Formula, Space group, Case, Method, Result
Ni1 Pd1 Si1 Ti1, F4̄3m, -, MACE-MPA-0 (machine-learned potential), lowest optical phonon at the zone centre (negative if imaginary) 103.0 cm⁻¹
La2 Se3, R3̄c, -, DFT-r2SCAN, lowest optical phonon at the zone centre (negative if imaginary) 51.86 cm⁻¹; mean electronic relative permittivity 5.979; long-wavelength refractive index (mean over directions) 2.445; birefringence (extraordinary less ordinary index) -0.035
Ba1 Bi2 Cu2, P4/nmm, -, DFT-PBEsol, lowest optical phonon at the zone centre (negative if imaginary) -26.10 cm⁻¹
Cu1 Hg1 Na1 S1 Se3 Si1, P1, -, DFT-r2SCAN, lowest optical phonon at the zone centre (negative if imaginary) 31.16 cm⁻¹
Al1 As1 H1 Na1, P6₃mc, -, DFT-HSE06, lowest optical phonon at the zone centre (negative if imaginary) 57.11 cm⁻¹
Br1 P1 Te1, P3m1, -, DFT (LDA), lowest optical phonon at the zone centre (negative if imaginary) 92.19 cm⁻¹
B1 GaN, -, under biaxial strain of -2% in the (111) plane, DFT-HSE06, lowest optical phonon at the zone centre (negative if imaginary) 299.6 cm⁻¹
ordered Ge₀.₆Si₀.₄, R3̄m, under biaxial strain of +1.5% in the (0001) plane, GFN1-xTB (tight binding), lowest optical phonon at the zone centre (negative if imaginary) 45.34 cm⁻¹